{"formula": "bismuth trioxide", "sg": "R3m, #160", "xc": "rVV10", "E_form [eV/atom]": -1.2, "measured": "Bi2O3 (P21/c): formation enthalpy -577 kJ/mol (298 K)"}
{"formula": "TiVO4 (titanium vanadium oxide)", "sg": "Pmc2_1, #26", "xc": "DFT (PBEsol)", "aggregate compressional wave velocity VP [km/s]": 6.116, "vt (polycrystal) [km/s]": 3.589, "Debye temperature from elastic constants [K]": 534.9}
{"formula": "Nb2MnTe4", "sg": "C2/m", "case": "spins parallel", "xc": "DFT (PBEsol)", "largest single-site spin moment (m_max) [μB]": 3.661, "density of states N(E) averaged over approximately EF ± 0.4 eV [states/eV per atom]": 0.584, "spin polarization near the Fermi level [%]": -4.69}
{"formula": "intermetallic HfPt2Al", "sg": "Fm-3m, #225", "xc": "LDA (VWN)", "density of states N(E) averaged over approximately EF ± 0.2 eV [states/eV per atom]": 0.531, "average electron speed at the Fermi level [10⁵ m/s]": 6.483}
{"formula": "intermetallic RuCoAg2Al6", "sg": "P3m1, #156", "xc": "HSEsol+SOC", "computed electronic band gap [eV]": 0.0}
{"formula": "Ba2Bi2O7 (barium bismuth oxide)", "sg": "C2/m, #12", "case": "-1.2% biaxial strain in the (010) plane", "xc": "DFT (PBEsol)", "computed minimum vertical band gap [eV]": 1.189}
{"formula": "Li2HAsS4", "sg": "P1", "xc": "B3LYP", "computed minimum vertical band gap [eV]": 3.503}
{"formula": "C2H6Hg", "sg": "P2_1/c, #14", "case": "at 0.5 GPa", "xc": "r²SCAN+D3(BJ)", "unit-cell edge length a [Å]": 3.791, "ρ_calc [g/cm3]": 4.212, "average nearest-neighbor distance [Å]": 1.203, "minimum first-shell coordination distance d_min of Hg [Å]": 2.102, "largest Hg–ligand distance in the first coordination shell [Å]": 2.102, "volume change [%]": -4.930}
{"formula": "MoCu3S4 (molybdenum copper sulfide)", "sg": "P-43m, #215", "case": "on the lattice of MoCu3Se4", "xc": "PBEsol+SOC", "net magnetic moment μ [Bohr magnetons per atom]": 0.1}
{"formula": "Zn2Si2P3Sb", "sg": "C2, #5", "xc": "HSE06 hybrid DFT", "computed minimum vertical band gap [eV]": 1.577, "hole effective mass (harmonic mean over directions) [m₀]": 0.241}
{"formula": "In2Al2P3Sb", "sg": "Cm", "xc": "HSE06 hybrid DFT", "computed minimum vertical band gap [eV]": 1.051, "shear modulus (VRH average) [GPa]": 37.75, "Young's modulus (Voigt–Reuss–Hill average) [GPa]": 95.96, "Poisson's ratio (Hill)": 0.271, "theoretical Vickers hardness (Hv, empirical model) [GPa]": 5.700, "aggregate compressional wave velocity VP [km/s]": 5.371}
{"formula": "MgHf4InC2 (magnesium hafnium indium carbide)", "sg": "P-6m2, #187", "xc": "DFT (PBEsol)", "E_form [eV/atom]": -0.7}
{"formula": "AuZrP2 (gold zirconium phosphide)", "sg": "P4/nmm, #129", "case": "on the lattice of CuZrP2", "xc": "r2SCAN meta-GGA", "density of states N(E) averaged over approximately EF ± 0.2 eV [states/eV per atom]": 0.324}
{"formula": "intermetallic U2Ni3Al", "sg": "P6_3/mmc, #194", "case": "+2.4% uniaxial strain along [11-20], other dimensions held", "xc": "r2SCAN meta-GGA", "remark": "doubtful", "E(ε) − E(0) [meV atom⁻¹]": 5.204, "stress along the uniaxial loading direction (positive for tension) [GPa]": 4.484}
{"formula": "In3SiCP2N", "sg": "Pm, #6", "xc": "MACE-MPA-0 (machine-learned potential)", "B0 [GPa]": 85}
{"formula": "TiNbSb", "sg": "Pnma", "xc": "r²SCAN+rVV10", "density of states N(E) averaged over approximately EF ± 0.4 eV [states/eV per atom]": 0.553}